* ordered Rb2Te0.8S0.2 [I4/m, No. 87]: r2SCAN+rVV10 average Bader volume of Rb 32.6 Å^3, average Bader volume of Te 68.9 Å^3, average Bader volume of S 49.2 Å^3
* Zr3Zn [Pmma, No. 51]: r2SCAN meta-GGA V_zz(Zn) -2.18 ×10²¹ V/m², quadrupole asymmetry parameter for zinc 0.65, Zn quadrupolar coupling constant C_Q (absolute value) 6.43 MHz, highest nuclear quadrupole resonance frequency of zinc 1.80 MHz
* C9H5AsS2 [P21/c, No. 14]: r2SCAN+rVV10 formation energy from the elements 0.2 eV/atom
* Hf2Te3 [C2/m, No. 12]: HSE06 hybrid DFT theoretical band gap 0.0 eV